| Crystal | Space group | Theory | Volume [Å³/atom] |
|---|---|---|---|
| Na2SnTe3 | Cmc21 | PET-MAD-S 1.6 (machine-learned potential) | 39.0 |
| Ag₅Zn₂ | I4/mmm | PBEsol | 15.8 |